crystal; space group; case; functional; result
CrP2Se6; R3; at 300 K; r2SCAN+rVV10; "median speed (heat carriers along the worst direction) 1.2 km/s; median lifetime (heat carriers along the worst direction) 38 ps"
I-Cu2MoS4; I-42m; at 600 K; r2SCAN+rVV10; "median speed (heat carriers along the worst direction) 1.6 km/s; median lifetime (heat carriers along the worst direction) 22 ps"
trigonal Se; -; 300 K; r2SCAN+rVV10; "median speed (heat carriers along the worst direction) 0.95 km/s; median lifetime (heat carriers along the worst direction) 6.5 ps"
BaCuO₂; Cmcm; 300 K; r²SCAN; "median speed (heat carriers along the best direction) 3.0 km/s; median lifetime (heat carriers along the best direction) 1.5 ps"
KMnBr₃; Pnma; 300 K; r2SCAN+U+rVV10; "median speed (heat carriers along the worst direction) 1.4 km/s; median lifetime (heat carriers along the worst direction) 8.2 ps"
SrV2O5; Pmmn; at 600 K; r2SCAN+U; "median speed (heat carriers along the worst direction) 2.2 km/s; median lifetime (heat carriers along the worst direction) 3.8 ps"
NaBeAs; P6₃/mmc; 600 K; r²SCAN; "median speed (heat carriers along the worst direction) 2.1 km/s; median lifetime (heat carriers along the worst direction) 4.2 ps"
GeSbS; Pnna; 300 K; r2SCAN+rVV10; "median speed (heat carriers along the best direction) 1.6 km/s; median lifetime (heat carriers along the best direction) 46 ps"
Sr₂ZnP₂; Cmc2₁; 300 K; r2SCAN+rVV10; "median speed (heat carriers along the worst direction) 2.0 km/s; median lifetime (heat carriers along the worst direction) 5.0 ps"
SrRu₂O₆; P-31m; 300 K; r²SCAN; "median speed (heat carriers along the best direction) 2.2 km/s; median lifetime (heat carriers along the best direction) 8.6 ps"
alpha-quartz GeO2; P3121; at 600 K; r²SCAN; "median speed (heat carriers along the worst direction) 1.8 km/s; median lifetime (heat carriers along the worst direction) 4.4 ps"
6H-CdI2; P-3m1; at 300 K; r2SCAN+rVV10; "median speed (heat carriers along the worst direction) 1.0 km/s; median lifetime (heat carriers along the worst direction) 30 ps"
SrGeOS; Pbcm; 300 K; r²SCAN; "median speed (heat carriers along the best direction) 2.1 km/s; median lifetime (heat carriers along the best direction) 12 ps"
Sr₃Al₂P₄; Pnnm; 600 K; r2SCAN+rVV10; "median speed (heat carriers along the best direction) 2.2 km/s; median lifetime (heat carriers along the best direction) 5.4 ps"
PbAs₂O₆; P-31m; 600 K; r²SCAN; "median speed (heat carriers along the worst direction) 2.5 km/s; median lifetime (heat carriers along the worst direction) 7.6 ps"
Cs2Mo3O9(SeO3); P63; at 300 K; r²SCAN; "median speed (heat carriers along the best direction) 1.3 km/s; median lifetime (heat carriers along the best direction) 2.6 ps"
BaSrZn₂O₂Te₂; P3m1; 300 K; r²SCAN; "median speed (heat carriers along the worst direction) 1.5 km/s; median lifetime (heat carriers along the worst direction) 18 ps"
CdAl₄As₄S; R3m; 600 K; r²SCAN; "median speed (heat carriers along the worst direction) 2.0 km/s; median lifetime (heat carriers along the worst direction) 39 ps"
Co₃MnO₈; R-3m; 600 K; r2SCAN+U+rVV10; "median speed (heat carriers along the best direction) 4.4 km/s; median lifetime (heat carriers along the best direction) 7.5 ps"
AgAsTeO₆; P-31c; 300 K; r²SCAN; "median speed (heat carriers along the worst direction) 1.5 km/s; median lifetime (heat carriers along the worst direction) 6.6 ps"
AgGa₅Se₄S₄; P-42m; 600 K; r²SCAN; "median speed (heat carriers along the best direction) 1.4 km/s; median lifetime (heat carriers along the best direction) 5.5 ps"
Ca₂ScAlS₅; Cmc2₁; 600 K; r²SCAN; "median speed (heat carriers along the best direction) 1.8 km/s; median lifetime (heat carriers along the best direction) 0.98 ps"
α-BeBr₂; -; 300 K; r2SCAN+rVV10; "median speed (heat carriers along the worst direction) 1.1 km/s; median lifetime (heat carriers along the worst direction) 9.1 ps"
La₃O₄Br; Cmcm; 300 K; r²SCAN; "median speed (heat carriers along the worst direction) 1.5 km/s; median lifetime (heat carriers along the worst direction) 9.5 ps"